Simulation summary

| crystal | case | functional | remark | reaction energy ΔEr (free reactants → free products) [eV] | E_des of the gaseous product [eV] |
|---|---|---|---|---|---|
| H-terminated 4H-SiC(0001) (one H per surface Si atom) | etch step (*C)3Si• + FNO(g) → (*C)3SiF + NO(g) (the dangling bond taking F from FNO), cell area 0.98 nm² | HSE06-D3(BJ)//r²SCAN+rVV10 with a CCSD(T) cluster correction | not checked against measurements; on the hexagonally stacked one of this polytype's two terraces | -4.20 | 0.11 |